compound	symmetry	system	theory	result
ordered Ba₀.₈Ca₀.₂Te	R3̄m, rhombohedral	-	r²SCAN+SOC	hole mass (harmonic mean over directions) 0.411 m_e
ordered BaSe₁.₅S₀.₅	P1, triclinic	-	DFT-PBEsol	energy of formation -1.43 eV per atom
molybdenum carbide Mo₄C₃	R3m, rhombohedral	neutral Mo vacancy (VMo) (site 1 of 4), 28-atom cell	DFT (r2SCAN)	density of states within about 0.4 eV of the Fermi level 0.535 states/eV per atom
CGe₃Si₃Sn	Amm2, orthorhombic	-	hybrid DFT (HSE06)	density of states within about 0.2 eV of the Fermi level 0.200 states/eV per atom